crystal & symmetry & theory & result \\
\hline
Hf4RuRh3 & I4/mmm & r2SCAN meta-GGA & elastic stiffness constant C$_{11}$ 262 GPa; elastic stiffness constant C$_{12}$ 144 GPa; elastic stiffness constant C$_{13}$ 168 GPa; elastic stiffness constant C$_{33}$ 240 GPa; elastic stiffness constant C$_{44}$ 63.1 GPa; elastic stiffness constant C$_{66}$ 42.0 GPa \\
tetragonal LiFePuO$_6$ & P4$_2$nm & r²SCAN+U & heat of formation -1.89 eV/atom \\
monoclinic Cs$_2$AgPuBr$_6$ & C2/m & r²SCAN+U & magnitude of the Pu spin magnetic moment with spin-orbit coupling 4.63 Bohr magnetons; total spin magnetization with SOC 4.86 μB per formula unit \\
monoclinic Sc$_4$Ta$_2$In$_3$C$_3$ & C2/c & r2SCAN meta-GGA & ρλ along the worst axis 96.1 ×10⁻¹⁶ Ω m² \\
CoNi2Ir8 & C2/m & r2SCAN meta-GGA & volume per atom 13.4 Å3/atom \\
CdSn2S2Br2 & C2/m & HSE06 hybrid DFT & computed minimum direct band gap 2.53 eV; bandgap calculated with spin–orbit coupling (SOC) 2.36 eV; computed SOC-corrected minimum direct gap 2.52 eV \\
monoclinic Ba$_2$Zn$_2$Ge & C2/m & r2SCAN meta-GGA & volume per atom 31.0 Å3/atom \\
monoclinic Zr$_2$Ta$_2$C$_3$ & C2/m & r2SCAN meta-GGA & first-neighbor distance r(Ta–C) 2.16 angstrom; first-neighbor distance r(Zr–C) 2.30 angstrom \\